DFT results

We ran r2SCAN shifted to the HSE06 gap on BaCuSi2As3 (Pnma) and found that its calculated onset above band gap is 0.75 eV, its onset of direct absorption at 10 per μm is 2.51 eV, its direct absorption at 589 nm is 2.4 per μm and its efficiency of an ideal solar cell 0.5 μm thick by direct absorption is 14.8 %.
When NiP2O7 (P-1) is calculated with r2SCAN+U, the distance to the next valence band is 0.02 eV.
When Pd<sub>2</sub>Ni<sub>2</sub>TiHf<sub>2</sub>As<sub>4</sub> (Pm) is calculated with DFT (r2SCAN), the mean Bader basin volume (Hf) is 13.5 Å³, the mean Bader basin volume (Ti) is 10.4 Å³, the mean Bader basin volume (Ni) is 12.9 Å³, the mean Bader basin volume (Pd) is 18.6 Å³ and the mean Bader basin volume (As) is 20.5 Å³.
When TlCs<sub>3</sub>O<sub>3</sub> (C2/m) is calculated with DFT (r2SCAN), the r2SCAN gap without the coupling is 2.14 eV.
When C<sub>4</sub>H<sub>4</sub>N<sub>4</sub>O<sub>8</sub> (P-1) is calculated with r2SCAN+rVV10 shifted to the HSE06 gap, the onset of direct absorption at 1 per μm is 5.32 eV, the calculated onset above band gap is 0.05 eV, the onset of direct absorption at 10 per μm is 5.54 eV, the direct absorption at 589 nm is 0.00 per μm and the efficiency of an ideal solar cell 0.5 μm thick by direct absorption is 0.0 %.
We ran DFT (r2SCAN) on Sn<sub>3</sub>RuCo<sub>2</sub>Sc<sub>3</sub> (P-62m) and found that its calculated band gap is 0.00 eV.
When SrRbI<sub>2</sub>Br (P4/mmm) is calculated with r2SCAN + SOC, the valence spin splitting is 0.00 meV, the valence spin splitting coefficient α is 0.00 eV Å, the conduction spin splitting is 0.00 meV and the conduction spin splitting coefficient α is 0.00 eV Å.
We ran DFT (r2SCAN) on LaMgPt2Si2 (P-3m1) and found that its volume is 18.8 Å³/atom.
When VS<sub>3</sub>O<sub>9</sub> (Cc) is calculated with r2SCAN+U, the nearest neighbours (S–O) is 1.42 Å and the nearest neighbours (V–O) is 2.05 Å.
When VMn<sub>3</sub>O<sub>8</sub> (Cmc2<sub>1</sub>) is calculated with hybrid DFT (HSE06), the calculated least direct gap is 2.29 eV.
We ran DFT (r2SCAN) on SnTa<sub>6</sub>Sb (Pm-3) and found that its electrons per atom (filled shells, Sb 5s) is 1.4, its band centre from the Fermi level (filled shells, Sb 5s) is -10.94 eV, its electrons per atom (filled shells, Sb 5p) is 3.4 and its band centre from the Fermi level (filled shells, Sb 5p) is -4.56 eV.
We ran DFT (r2SCAN) on EuFr<sub>2</sub>F<sub>4</sub> (I4/mmm) and found that its nearest neighbours (Eu–F) is 2.38 Å and its nearest neighbours (Fr–F) is 2.98 Å.
We ran DFT (r2SCAN) on TaPbF<sub>7</sub> (P2<sub>1</sub>/m) and found that its mean Bader charge (Pb) is 1.72 e, its mean Bader charge (Ta) is 3.29 e and its mean Bader charge (F) is -0.72 e.
We ran r2SCAN+rVV10 on SnBa<sub>3</sub>S<sub>5</sub> (I4/mcm) and found that its energy above hull is 22 meV/atom, its cohesive energy is 4.69 eV/atom, its density is 4.51 g/cm³ and its formation energy with spin-orbit coupling is -1.851 eV/atom.
We ran r2SCAN+U+rVV10 shifted to the HSE06 gap on MnTl<sub>2</sub>Br<sub>2</sub>Cl<sub>2</sub> (C2/m) and found that its refractive index at 589 nm (at 21° from c) is 2.08, its refractive index at 589 nm (along b) is 2.14 and its refractive index at 589 nm (at 48° from a) is 2.15.
When CuCoHf<sub>2</sub> (P2<sub>1</sub>/m) is calculated with DFT (r2SCAN), the energy of formation is -0.23 eV/atom.